Simulation summary

Task: estimate the r2SCAN with semicore states result for an O atom (bonded to 1 In, 1 Ga and 1 Zn at 1.82 to 2.12 Å) in amorphous InGaZnO<sub>4</sub> with a low mass density of 5.24 g cm⁻³ (quenched, defect-free, sample ID 1) (remark: such values missed their lab check; a learned potential made the glass).
Answer: electric quadrupole coupling constant C_Q of the O-17 nucleus 5.91 MHz